DFT results

With r²SCAN+rVV10, we obtain for initially adsorbate-free anatase TiO2(001) with 10.9 O per nm² swapped for S (1.28 nm² cell) (remark: a rebuilt layer, which a real surface needn't reach; from a provisional projection; the starting surface has a lower form) an average ICOHP of the S-Ti bonds for added S coordinated to 2 Ti of -4.42 eV and an avg. S-Ti bond order from ICOBI, added S on 2 Ti of 1.03.